Computed values

In₆Zr (Fm3̄m, no. 225), substitutional silver on the indium site, on 1 of 24 sublattice sites / r²SCAN+SOC / density of electronic states g(E) within roughly 0.4 eV on either side of the Fermi level: 0.484 states/eV per atom
SbTeBr (P3m1), sheet, 2 layers / r²SCAN+D3(BJ) (remark: doubtful) / directional harmonic mean hole mass ⟨1/m_h*⟩⁻¹: 0.878 m0
Li2Cd2Ti (P4/m) / SevenNet-0 (machine-learned potential) / elastic stiffness constant C44: 23.60 GPa / ω_max(Γ) of the simulation cell: 352.6 cm^-1 / Voigt-Reuss-Hill Poisson ratio ν_VRH: 0.338 / polycrystalline longitudinal elastic wave velocity v_l: 3.182 km/s / v_t (polycrystal): 1.573 km/s / Debye temperature (elastic): 201.0 K
Ag2In (Pnma), (010) surface, 6.3 Å film / r²SCAN / E_vac − E_F: 4.03 eV
AgCu₄Ni₃ (Pmm2, no. 25), substitutional cadmium on the silver site, on 1 of 4 sublattice sites / r²SCAN / density of electronic states g(E) within roughly 0.4 eV on either side of the Fermi level: 0.776 states/eV per atom / spin polarization near E_F: -41.30 % / largest single-site spin moment (m_max): 0.523 Bohr magnetons
CoTa₂ (I4/mcm, no. 140), substitutional antimony on the tantalum site, on 1 of 16 sublattice sites / PET-MAD-S 1.6 (machine-learned potential) / energy of substitution: 0.55 eV
Ni₃Pt₂Sn₄ (P3m1, no. 156) / r²SCAN / heat of formation: -0.35 eV per atom
Al₃Co (P3̄m1, no. 164), neutral aluminum vacancy (12-fold site), 36-atom simulation cell / PBEsol+DMFT / maximum PM-phase persistent d-shell moment: 0.353 Bohr magnetons / largest equal-time local magnetic moment of any d shell: 1.396 Bohr magnetons
Cr₂O₈RbSc (C2/m, no. 12), neutral scandium-on-chromium antisite, 36-atom simulation cell / r²SCAN / average outward breathing displacement of the defect's nearest neighbours: 0.001 Å / greatest distance moved by any host atom: 1.030 Å
Nb4SnC2P (P-6m2) / SevenNet-l3i5 (machine-learned potential) / B_0: 170 GPa
ditantalum nitride (P3̄1m, no. 162), (101̄1) surface plane, 13.4 Å thin film / r²SCAN / mean distance to the closest neighbouring atom: 2.107 Å / film thickness t from the outermost nuclear positions: 12.45 Å / shortest interatomic distance d_min: 2.035 Å
ordered CsCaAs₀.₅Sb₀.₅ (P4mm, no. 99) / r²SCAN0 / calculated E_g: 3.13 eV
Nb₄W₃ (R3̄m, no. 166), (0001) surface plane, 6.5 Å thin film / HSE (remark: doubtful: it includes the strain energy of another functional's geometry) / surface energy σ: 3.71 J m-2
AlLa₃O (Cmcm, no. 63) / SevenNet-l3i5 (machine-learned potential) / heat of formation: -1.32 eV per atom
ordered In₀.₇₅Ga₀.₂₅P₀.₅Sb₀.₅ (R3m, no. 160), neutral indium vacancy (next to 4 P), 32-atom simulation cell / GGA-PBEsol / density of electronic states g(E) within roughly 0.4 eV on either side of the Fermi level: 0.273 states/eV per atom
BNbW (Cmcm, no. 63), (001) surface plane, 7.9 Å thin film / r²SCAN / surface energy σ: 3.85 J m-2